{"formula": "β-Mn₃Al₉Si", "case": "Mo incorporated on the Mn sublattice, on 1 of 6 sublattice sites", "xc": "PBEsol", "remark": "doubtful: the moment doesn't fit the electron count, so bands are partly filled on this k-mesh", "net μ_spin per cell [Bohr magnetons]": 1.271, "maximum atom-resolved spin moment [Bohr magnetons]": 0.705}
{"formula": "Al7P5As2", "sg": "Cm", "case": "neutral P-on-Al antisite (site 2 of 7), 42-atom cell", "xc": "PBEsol", "remark": "doubtful: the moment doesn't fit the electron count, so bands are partly filled on this k-mesh", "net μ_spin per cell [Bohr magnetons]": 0.725, "maximum atom-resolved spin moment [Bohr magnetons]": 0.061}
{"formula": "LiLuC2O6", "sg": "R-3", "case": "Ba substituting for Lu, 1 in 4", "xc": "LDA", "net μ_spin per cell [Bohr magnetons]": 0.911, "maximum atom-resolved spin moment [Bohr magnetons]": 0.045}
{"formula": "Ga₇AlAs₇Sb", "sg": "R3m, No. 160", "case": "neutral missing Ga atom (site 7 of 7), periodic cell with 48 atoms", "xc": "r²SCAN", "remark": "doubtful", "net μ_spin per cell [Bohr magnetons]": 0.249, "maximum atom-resolved spin moment [Bohr magnetons]": 0.055}
{"formula": "FrScSe2", "sg": "P63/mmc", "case": "Ra substituting for Fr, 1 in 8", "xc": "BEEF-vdW", "remark": "doubtful", "net μ_spin per cell [Bohr magnetons]": 0.330, "maximum atom-resolved spin moment [Bohr magnetons]": 0.032}
{"formula": "BaGa₄O₇", "sg": "Pmn2₁, No. 31", "case": "Cd incorporated on the Ga sublattice (site 1 of 2), on 1 of 16 sublattice sites", "xc": "TM", "net μ_spin per cell [Bohr magnetons]": 1.001, "maximum atom-resolved spin moment [Bohr magnetons]": 0.571}
{"formula": "Mg₂ZrO₄", "sg": "Fd-3m, No. 227", "case": "neutral missing Mg atom, periodic cell with 28 atoms", "xc": "r²SCAN", "net μ_spin per cell [Bohr magnetons]": 2, "maximum atom-resolved spin moment [Bohr magnetons]": 0.405}
{"formula": "Pb2HfSnO6", "sg": "R3", "case": "Ga substituting for Pb (site 1 of 2), 1 in 6", "xc": "PBEsol", "net μ_spin per cell [Bohr magnetons]": 1.001, "maximum atom-resolved spin moment [Bohr magnetons]": 0.392}
{"formula": "ZrS₂I₂", "case": "As incorporated on the S sublattice (site 2 of 2) in a sheet, on 1 of 12 sublattice sites", "xc": "r2SCAN+rVV10", "net μ_spin per cell [Bohr magnetons]": 1, "maximum atom-resolved spin moment [Bohr magnetons]": 0.186}
{"formula": "Ca₆RuO₈", "sg": "I4/mmm, No. 139", "case": "neutral H at an interstitial site, periodic cell with 30 atoms", "xc": "LDA", "net μ_spin per cell [Bohr magnetons]": 3, "maximum atom-resolved spin moment [Bohr magnetons]": 1.259}
{"formula": "Sr4FeSbO8", "sg": "Cmmm", "case": "N substituting for O (next to 1 Fe), 1 in 16", "xc": "r²SCAN", "remark": "not the ground state", "net μ_spin per cell [Bohr magnetons]": 9, "maximum atom-resolved spin moment [Bohr magnetons]": 4.005}
{"formula": "TiV3O8", "sg": "Pm", "case": "neutral V vacancy (site 1 of 3), 24-atom cell", "xc": "r²SCAN", "net μ_spin per cell [Bohr magnetons]": 1, "maximum atom-resolved spin moment [Bohr magnetons]": 0.383}